First-principles data

According to HSE06 on r²SCAN geometries, an O atom (bonded to 2 In, 1 Ga and 1 Zn; 3.77 Å from the defect) at an O vacancy holding one H (charge +1; as H on metal; the missing O was bonded to 1 In, 1 Ga and 2 Zn; nearest metals Zn at 1.7 Å, Zn at 1.8 Å, Ga at 2.1 Å, In at 3.0 Å and Zn at 3.2 Å) in InGaZnO4 quenched into the amorphous state at 3 K ps⁻¹ (remark: such values missed their lab check; a learned potential made the glass; includes a lasting rearrangement of the glass) has a quadrupole coupling C_Q of ¹⁷O of -1.50 MHz.